Zr2SnO6 (No. 136) by r2SCAN meta-GGA → E_ST(h⁺) 0.32 eV, depth of the hole polaron level 1.47 eV
ferroelectric BaAl2O4 by r2SCAN meta-GGA → E_ST(h⁺) 0.84 eV, depth of the hole polaron level 2.20 eV, depth of the small hole polaron state localised on oxygen 2.20 eV
Y2O3 (No. 137) by r2SCAN meta-GGA → E_ST(h⁺) 0.90 eV, depth of the hole polaron level 2.23 eV
Rb2TeCl2F4 (No. 2) by r2SCAN meta-GGA → E_ST(h⁺) 1.09 eV, depth of the hole polaron level 2.90 eV
Rb3Zn4GaF12 (I4mm) by r²SCAN+rVV10 → E_ST(h⁺) 2.21 eV, depth of the hole polaron level 4.12 eV
SrAs2O6 (P-31m) by r2SCAN meta-GGA → E_ST(h⁺) 0.90 eV, depth of the hole polaron level 2.24 eV
SnGeO3 (No. 148) by r²SCAN+rVV10 (remark: no self-trapped carrier was found) → E_ST(h⁺) 0.00 eV
InAs3O9 (No. 14) by r2SCAN meta-GGA → E_ST(h⁺) 1.01 eV, depth of the hole polaron level 2.44 eV
Rb6Al3H4F11 (No. 47) by r2SCAN meta-GGA → E_ST(h⁺) 1.34 eV, depth of the hole polaron level 3.18 eV
SrCa3O4 (No. 221) by r2SCAN meta-GGA → E_ST(h⁺) 0.41 eV, depth of the hole polaron level 1.14 eV
Sc2BrF5 (No. 123) by r2SCAN meta-GGA → E_ST(h⁺) 1.20 eV, depth of the hole polaron level 2.79 eV, self-trapped hole (STH) migration energy 0.20 eV
SeO2 (No. 40) by r²SCAN+rVV10 → E_ST(h⁺) 0.51 eV, depth of the hole polaron level 1.61 eV
MgAlBO4 (I-4) by r2SCAN meta-GGA → E_ST(h⁺) 1.10 eV, depth of the hole polaron level 2.66 eV, depth of the small hole polaron state localised on oxygen 2.66 eV
K2ZrO2(O2) (No. 2) by r2SCAN meta-GGA → E_ST(h⁺) 1.50 eV, depth of the hole polaron level 3.10 eV, depth of the small hole polaron state localised on oxygen 3.10 eV
CdZn(NH2)F3 (P21) by r2SCAN meta-GGA → E_ST(h⁺) 1.04 eV, depth of the hole polaron level 2.27 eV
brannerite-type ZnV2O6 by r2SCAN meta-GGA → E_ST(h⁺) 0.04 eV, depth of the hole polaron level 0.65 eV